formula	case	method	remark	trap energy E<sub>T</sub> − E<sub>V</sub> for the 0/-1 transition, with E<sub>V</sub> of 4H-SiC [eV]	E<sub>C</sub> − ε(0/-1) of 4H-SiC [eV]	E<sub>t</sub> − E<sub>v</sub> (0/-1), a-SiO<sub>2</sub> [eV]	E<sub>C</sub> − E<sub>t</sub> (0/-1, a-SiO<sub>2</sub>) [eV]
near-interface C dangling bond backed by three Si, SiO<sub>2</sub> on 4H-SiC(11-20)	0.9 Å into the 4H-SiC from interface 1	HSE06	one site in one model; this method failed its lab check	1.88	1.25	4.29	3.19